Computed values

| Crystal | Symmetry | Case | Theory | Remark | E_f [eV atom⁻¹] | expt. |
|---|---|---|---|---|---|---|
| Mn6CoNi | P-6m2 | 2 + 2 superlattice | BEEF-vdW | doubtful: it includes the strain energy of another functional's geometry | 0.1 | - |
| α-ZrPt | - | - | HSE06 hybrid DFT | doubtful: it includes the strain energy of another functional's geometry | -1.3 | formation enthalpy = -190 kJ/mol |
| FeCoPd3 | R3m | - | DFT (PBEsol) | - | 0.0 | - |
| TaAu3Zn2 | P4/mmm | - | MACE-MPA-0 (machine-learned potential) | - | -0.2 | - |
| Ba2Ag2BiSb | P-6m2 | 1 + 1 superlattice | r2SCAN meta-GGA | - | -0.9 | - |
| BeHgSiGeAs4 | I-4 | 1 + 1 superlattice | WC | doubtful: it includes the strain energy of another functional's geometry | -0.1 | - |
| SnS2 | I-42d | - | HSE06 hybrid DFT | - | -0.4 | SnS2 (P-3m1): formation enthalpy = -153.6 kJ/mol (298 K) |
| Mn2CoIrPt4 | P4/mmm | 1 + 1 superlattice | PET-OMat-S (machine-learned potential) | - | -0.2 | - |